Computed values

Within DFT (r2SCAN), V3Cr3Ge2 (R32) is found to have an enthalpy of formation of -0.21 eV per atom. Within revTPSS, MgSc3O (Pm-3m) (remark: doubtful: it includes the strain energy of another functional's geometry) is found to have an enthalpy of formation of -1.27 eV per atom. BaZrP2 (R-3m, #166) was studied in WC (remark: doubtful: it includes the strain energy of another functional's geometry), where its enthalpy of formation equals -1.19 eV per atom. CsTlTcFCl5 (P4mm, #99) was studied in SevenNet-l3i5 (machine-learned potential), where its enthalpy of formation equals -1.36 eV per atom. Ta3Nb4C2N5 (R3m, #160) was studied in DFT (LDA) (remark: doubtful: it includes the strain energy of another functional's geometry), where its enthalpy of formation equals -1.34 eV per atom. Within BLYP, cesium hexafluoroiridate(IV) (P-3m1, #164) is found to have an enthalpy of formation of -2.46 eV per atom. Ba2IrRhTa2F2 (P-4m2, #115) was studied in PET-MAD-S 1.6 (machine-learned potential), where its enthalpy of formation equals -1.36 eV per atom. Within hybrid DFT (HSE06), InYSe2 (C2/c, #15) (remark: doubtful: it includes the strain energy of another functional's geometry) is found to have an enthalpy of formation of -1.21 eV per atom.